Within HISS, O_i near the a-Al₂O₃/a-SiO₂ interface (0.3 Å into the amorphous SiO2 from interface 2, bonded to 1 Al + 1 O + 1 Si at charge 0, bonded to 3 Al at charge -2) (remark: one site in one model; a metastable level in HSE06; its depth differs with its charge; the same calculation in HSE06 missed its lab check) is found to have a trap energy ET − EV for the 0/-1 transition, with respect to the a-Al₂O₃ valence band of 2.92 eV and a trap energy ET − EV for the -1/-2 transition, with respect to the a-Al₂O₃ valence band of 2.07 eV. Within DFT-HSE06, a Ga-site vacancy close to the Al₂O₃/In₀.₅Ga₀.₅As(001) interface (As-terminated substrate) (5.4 Å into the In0.5Ga0.5As from interface 1, the upper As-terminated (001) face of In0.5Ga0.5As against Al2O3, at a site bonded to 4 As) (remark: one site in one model; one charge is only metastable; the defect moves or rebonds away from this site; this method missed its lab check) is found to have a trap energy ET − EV for the +2/+1 transition, with respect to the a-Al₂O₃ valence band of 3.75 eV, a trap level (+2/+1) below EC of a-Al₂O₃ of 1.69 eV, a +1/-3 CTL relative to the In₀.₅Ga₀.₅As VBM of 0.58 eV, a thermodynamic transition level (+1/-3), energy below the conduction band edge of In₀.₅Ga₀.₅As of -0.06 eV, a trap energy ET − EV for the +1/-3 transition, with respect to the a-Al₂O₃ valence band of 4.65 eV and a trap level (+1/-3) below EC of a-Al₂O₃ of 0.79 eV. oxygen vacancy (V_O) close to the interface between amorphous HfO₂ and amorphous Al₂O₃ (4.1 Å into the amorphous HfO2 from interface 1, at a site bonded to 3 Hf) was studied in DFT-HSE06 (remark: one site in one model; the glass itself may hold the carrier; this method missed its lab check), where its trap energy ET − EV for the -1/-2 transition, with respect to the a-Al₂O₃ valence band equals 5.26 eV and its trap level (-1/-2) below EC of a-Al₂O₃ equals 0.18 eV.